Calculated properties

Formula  Space group  Theory  Lowest optical phonon frequency at Γ from r2SCAN+U (negative if imaginary) [1/cm]  Highest zone-centre mode frequency from r²SCAN+U, neglecting LO–TO splitting [1/cm]  r2SCAN+U frequency of the lowest cell-doubling zone-boundary phonon (imaginary modes listed as negative) [1/cm]  Wavenumber of the largest imaginary mode at the r²SCAN+U level (written as negative, 0 if absent) [1/cm]  Maximum phonon frequency (r2SCAN+U) [1/cm]
Sr2FeO4  I4/mmm  r2SCAN+U, harmonic  124  563  -368  -368  563